Calculated properties

LiInTe$_{2}$ (lithium indium telluride) (I-42d), constrained to the LiGaTe$_{2}$ lattice; GGA-PBE; hole mass (harmonic mean over directions): 0.335 m_e